With DFT-r2SCAN, we obtain for Al₆Ge₅ (R3̄c, #167) a computed bandgap energy of 0.68 eV. With DFT-r2SCAN, we obtain for WFe2 (P63/mmc) a computed bandgap energy of 0.00 eV. With DFT-HSE06, we obtain for CsNaSe (P4/nmm, #129) a computed bandgap energy of 3.10 eV. Calculations on Ba₂H₃Br (P3̄m1, #164) with DFT-HSE06 yield a computed bandgap energy of 3.09 eV. With PBE0, we obtain for lithium manganese(III) oxide (Pmmn, #59) a computed bandgap energy of 4.24 eV. With DFT-HSE06, we obtain for Na₆Zn(SO₄)₄·2H₂O (P1̄, #2) a computed bandgap energy of 7.17 eV. With r2SCANh, we obtain for Ca₃Sn₂O₇ (Cmc2₁, #36) a computed bandgap energy of 4.43 eV. With DFT-HSE06, we obtain for NaBa3SbO6 (R-3c) a computed bandgap energy of 4.69 eV.